NbPSe (1 0 0) surface (space group Immm), d_slab = 3.4 Å by DFT (PBEsol) → surface energy 1.04 J/m2
Ba2S3 (1 1 0) surface (space group I4_1md), d_slab = 6.2 Å by DFT (r2SCAN) → surface energy 0.53 J/m2
CuPt-ordered InGaSb2 (11-20) surface, d_slab = 4.5 Å by DFT (PBEsol) → surface energy 0.40 J/m2
In6As5Sb (space group Cm), (010) surface, 6.5 Å film by RPBE+D3 (remark: doubtful: it includes the strain energy of another functional's geometry) → surface energy 0.61 J/m2
SnGeSSe (11-20) surface (space group R3m), d_slab = 8.0 Å by PET-MAD-S 1.6 (machine-learned potential) → surface energy 0.28 J/m2
tetragonal WSi2 (space group I4/mmm), (001) surface, 15.6 Å film by r2SCAN+SOC (remark: doubtful: it includes the strain energy of another functional's geometry) → surface energy 2.67 J/m2
PdNiSi2 (space group Pmn21), (010) surface, 16.1 Å film by SevenNet-0 (machine-learned potential) → surface energy 1.14 J/m2
CrB-type CaSi (1 0 0) surface, d_slab = 13.5 Å by DFT (r2SCAN) (remark: doubtful: it includes the strain energy of another functional's geometry) → surface energy 1.12 J/m2